DFT results

Crystal & System & Functional & Remark & Result \\
\hline
diamond (carbon) & $\mathrm{Pd_{C}}$ center, net spin 3 μB at charge -1 and 2 μB at charge -2 & DD-r²SCAN & such values missed their lab check & classical (Franck-Condon) emission energy for radiative electron capture at charge -1 0.08 eV; vertical optical ionization energy, electron to the conduction band, initial charge state -2 0.42 eV; vertical photoluminescence energy for hole capture at charge -2 5.16 eV; vertical hole photoionization energy of the defect in charge state -1 5.51 eV \\
m-hafnium dioxide & $\mathrm{Ca_{Hf}}$-$\mathrm{H_{i}}$ pair, net spin 1 μB at charge -2 and 0 μB at charge -3, in a metastable form at charge -2 & HISS & one charge is never the lowest (negative U); the pair isn't bound at some charges; the host also self-traps holes; such values missed their lab check & vertical photoluminescence energy for hole capture at charge -3 1.71 eV; vertical hole photoionization energy of the defect in charge state -2 5.93 eV \\